Simulation summary

crystal & space group & system & method & computed band gap [eV] & measured \\
\hline
Hf3Si2 & P4/mbm & -1% biaxial strain in the (110) plane & LAK & 0.00 & - \\
InGa2Al3P6 & P3m1 & - & HSE06 hybrid DFT & 1.96 & - \\
Rb2NaLiTe2 & P-4m2 & - & DD-r2SCANH & 3.90 & - \\
ScMgNO & P4/mmm, No. 123 & -1.2% [001] uniaxial strain & HSE06 hybrid DFT & 1.99 & - \\
ordered InBr$_{2}$I$_{0.5}$Cl$_{0.5}$ & Cm, No. 8 & - & r2SCAN+rVV10 & 2.75 & - \\
ordered Cs$_{0.5}$K$_{0.5}$CdAs & P4mm, No. 99 & - & WC & 0.23 & - \\
InPtRhHf & I$\bar{4}$m2, No. 119 & - & r2SCAN+SOC & 0.00 & - \\
ordered Sc$_{0.5}$Al$_{0.5}$N & P$\bar{4}$m2, No. 115 & ε$_{biax}$ = +2% in the (001) plane, all other strains zero & TASK & 3.17 & - \\
VAg$_{3}$Te$_{4}$ & P$\bar{4}$3m, No. 215 & - & HSE06 hybrid DFT & 1.29 & - \\
ordered SrCd$_{2}$Al$_{0.5}$In$_{0.5}$Si & C2, No. 5 & at a pressure of 1 GPa & HSE06 hybrid DFT & 0.00 & - \\
Bi$_{6}$La$_{3}$SbAs$_{2}$ & C2/m, No. 12 & - & HSE06 hybrid DFT & 0.00 & - \\
Ag$_{2}$HSeI & P2$_{1}$/m, No. 11 & - & HSE06 hybrid DFT & 1.59 & - \\
InAl3P4 & P-4m2 & - & PBE0-1/3 & 3.34 & - \\
ordered CuGaS$_{0.5}$Te$_{1.5}$ & C2, No. 5 & (001) biaxial strain, ε = +1% & HSE06 hybrid DFT & 1.37 & - \\
BSe & R-3m & - & DFT-LDA & 1.63 & - \\
NaP$_{3}$ & R$\bar{3}$m, No. 166 & - & r2SCAN+D3(BJ) & 0.95 & - \\
cinnabar (HgS) & P3221 & - & GW (G0W0@HSE06) & 2.63 & band gap 2.1 eV (red HgS) \\
ordered InP$_{0.125}$As$_{0.875}$ & R3m, No. 160 & - & HSE06 hybrid DFT & 0.46 & - \\
Al$_{2}$In$_{4}$AsPSb$_{4}$ & C2, No. 5 & - & HSE06 hybrid DFT & 0.67 & - \\
TiNBr & R$\bar{3}$m, No. 166 & -1% [11$\bar{2}$0] uniaxial strain & DD-RSH-CAM & 1.78 & - \\
Sn$_{3}$Co$_{6}$MnZr$_{2}$ & Immm, No. 71 & - & PBEsol+DMFT & 0.00 & - \\
Ti$_{4}$Bi$_{2}$O$_{11}$ & C2/m, No. 12 & - & DFT-LDA & 2.01 & Ti4Bi2O11 (monoclinic, C2/c): optical gap 3.24 eV (powder, UV-Vis diffuse reflectance) \\
Hf$_{2}$MgC & R3m, No. 160 & - & HSE06 hybrid DFT & 0.00 & - \\
ordered Cd$_{0.75}$Hg$_{0.25}$S$_{0.5}$Se$_{0.5}$ & R3m, No. 160 & shear strain of +3.38% between the [0001] and [11$\bar{2}$0] directions & DD-r2SCANH & 1.19 & - \\
NiCu$_{3}$ & Fm$\bar{3}$m, No. 225 & - & MS2 & 0.00 & Cu0.75Ni0.25 (alloy, Fm-3m): band gap 0 eV (metallic, no gap) \\
GeSbSe3 & R-3 & - & HISS+SOC & 0.40 & - \\
Zn$_{5}$MgO$_{6}$ & P$\bar{3}$m1, No. 164 & uniaxially strained by +1% along [0001], zero transverse strain & HSE06 hybrid DFT & 3.05 & - \\
CGe$_{7}$ & Pmm2, No. 25 & - & optB88-vdW & 0.00 & - \\
BeHg$_{3}$SeTe$_{3}$ & Pmm2, No. 25 & - & SOGGA & 0.00 & - \\
HfZr2SiC4 & P3m1 & +0.75% biaxial strain in the (11-20) plane & DFT (PBEsol) & 0.55 & - \\
BeO & F$\bar{4}$3m, No. 216 & (110) biaxial strain, ε = -1% & MS2 & 7.33 & unstrained BeO (wurtzite, P63mc): band gap 10.59 eV \\
TaNb2C2 & R-3m & - & HSE03 & 0.00 & - \\